Calculated properties

r2SCAN on r2SCAN+rVV10 geometries run on uncovered (110) face of tantalum, surface Ta atom (bonded to 10 Ta, and to 2 Cl and W of the adsorbate; 0.2 Å above the adsorbate-free surface's top heavy atom) beside reacted WCl5 (split into ClW (on Ta) and 4 × Cl (on Ta)), coverage 0.81 per nm² (remark: other products may be lower) finished: ground-state Bader charge of Ta = 0.57 e, final-state partial charge on Ta from Bader analysis, including the charge of the core hole = -0.17 e